formula  symmetry  method  mean density of states in a window of roughly ±0.4 eV centred on E$_{F}$ [states/eV per atom]
IrNbTa$_{2}$  P4$_{2}$/mmc, no. 131  rev-vdW-DF2  0.648
Ni$_{2}$WSi$_{3}$  Pmc2$_{1}$, no. 26  LAK  0.228